Hf<sub>4</sub>NiP (P4/mcc, No. 124), structure optimized with r2SCAN by r²SCAN → Sharvin conductance per unit area through the (001) plane 0.505 ×10¹⁵ S/m², Sharvin conductance per unit area through the (100) plane 0.353 ×10¹⁵ S/m², Sharvin conductance per unit area through the (110) plane 0.360 ×10¹⁵ S/m², Sharvin conductance per unit area through the (101) plane 0.463 ×10¹⁵ S/m², Sharvin conductance per unit area through the (111) plane 0.441 ×10¹⁵ S/m²
Pd2B (Pnnm) by RPBE (remark: not checked against measurements) → Sharvin conductance per unit area through the (111) plane 0.559 ×10¹⁵ S/m², orientation-averaged ballistic conductance per unit area 0.630 ×10¹⁵ S/m²
SnP (I4mm, No. 107) by PBEsol (remark: not checked against measurements) → Sharvin conductance per unit area through the (001) plane 0.287 ×10¹⁵ S/m², Sharvin conductance per unit area through the (100) plane 0.793 ×10¹⁵ S/m², Sharvin conductance per unit area through the (110) plane 0.685 ×10¹⁵ S/m², Sharvin conductance per unit area through the (101) plane 0.682 ×10¹⁵ S/m², Sharvin conductance per unit area through the (111) plane 0.648 ×10¹⁵ S/m², orientation-averaged ballistic conductance per unit area 0.621 ×10¹⁵ S/m²
γ2′-AuCd, at the r2SCAN equilibrium geometry, lattice constants ordered b < a < c by LAK → Sharvin conductance per unit area through the (111) plane 0.796 ×10¹⁵ S/m²